Computed values

formula & symmetry & case & functional & remark & result \\
\hline
C3H5N9 & P-1 & -3% biaxial strain in the (001) plane & GW (G0W0 from HSE06) & - & calculated band gap 6.73 eV \\
Co2NiTa & P4/mmm & - & DFT-PBEsol & doubtful & density of states within about 0.2 eV of the Fermi level 0.648 states/eV per atom; spin polarisation near the Fermi level -51.81 % \\
NiPt2Ti3 & P21/m & - & DFT (r2SCAN) & doubtful: it relaxed to a cell whose proportions differ from the given one's by over 8%; without LO-TO splitting & top optical phonon 285 cm⁻¹ \\
In2GaPAs2 & Pm & - & r2SCAN-L & - & median energy of the optical transitions 3.711 eV \\
Ti4Mg2CN & P-3m1 & uniaxial strain ε = -1% along [0001] & DFT (r2SCAN) & - & lattice constant a 3.079 Å; lattice constant c 14.54 Å; density 3.701 g/cm³; mean distance to the nearest neighbour 2.340 Å; shortest distance from N to its first shell of neighbours 2.085 Å; longest distance from N to its first shell of neighbours 2.085 Å \\
PtCu3Al6 & P3m1 & +2.4% biaxial strain in the (0001) plane & EAM (force field) & - & volume 16.4 Å³ per atom \\
C4H9NSe3 & P212121 & - & DD-PBE0 & - & calculated band gap 2.79 eV \\
AgNi & Pmma & - & PBEsol+SOC & - & density of states within about 0.2 eV of the Fermi level 1.371 states/eV per atom; largest spin moment on one atom 0.248 μB; largest orbital moment on one atom, in size 0.033 μB \\
Ni6Se & R-3m & - & DFT (r2SCAN) & - & energy of formation 0.13 eV per atom \\
PtCo4Ni3 & Pmm2 & - & SevenNet-0 (machine-learned potential) & - & volume 11.6 Å³ per atom \\
ZnAu2MgBa & F222 & F222-type ordering & PET-OMat-S (machine-learned potential) & - & volume 24.8 Å³ per atom \\
Pb4CoRu3La2 & P-4m2 & - & DFT (r2SCAN) & - & density of states within about 0.2 eV of the Fermi level 0.564 states/eV per atom; shear modulus (Hill average) 24.98 GPa; Young's modulus (Hill average) 68.68 GPa; elastic constant C11 115.0 GPa; elastic constant C12 86.56 GPa; elastic constant C13 70.20 GPa \\
SnCdPb2S4 & I4/mmm & - & DFT-PBEsol & - & density of states within about 0.4 eV of the Fermi level 0.077 states/eV per atom; energy relative to the P4mm order 0.131 meV/atom \\
RhCa2O4 & I4/mmm & - & HLE17 & - & density of states within about 0.2 eV of the Fermi level 0.344 states/eV per atom; spin polarisation near the Fermi level -92.56 %; largest spin moment on one atom 0.686 μB \\
AlGa4InP6 & Pmm2 & uniaxial strain ε = +1% along [001] & DFT-PBEsol & - & hole mass (harmonic mean over directions) 0.241 m_e; energy relative to the unstrained cell 0.538 meV/atom; uniaxial stress, positive in tension 0.890 GPa \\
Rb2Ge2Se5 & P21/c & - & r2SCAN+rVV10 & - & energy of formation -0.81 eV per atom \\
BaFeSeO6 & C2 & spins up-up-down-down & DFT (r2SCAN) & - & net moment 0.00 μB per atom \\
Sn2SeTe & Pmn21 & - & r2SCAN+rVV10 & doubtful: two programs disagree under rev-vdW-DF2 & lattice constant c 4.728 Å \\
In2GaS & Cmcm & -3% biaxial strain in the (010) plane & DFT-PBEsol & - & volume 21.4 Å³ per atom \\
SnAgBaNaS4 & I-4 & - & SCAN+rVV10 & - & mean electron mass 0.33 electron masses \\
Sn4Ni4Ru3FeMn4 & P-43m & - & DFT (r2SCAN) & - & density of states within about 0.4 eV of the Fermi level 0.360 states/eV per atom; spin polarisation near the Fermi level 40.06 %; largest spin moment on one atom 3.800 μB \\
GaSc2Sb & Cmcm & uniaxial strain ε = -3.6% along [001] & SOGGA & - & calculated band gap 0.00 eV \\
SnSi4C & P3m1 & -1% biaxial strain in the (0001) plane & v2-sregTM & - & calculated band gap 0.00 eV \\
ZrTlAg3S4 & P-43m & -1% isotropic strain within the (001) plane & DFT-PBEsol & - & calculated smallest direct gap 2.423 eV \\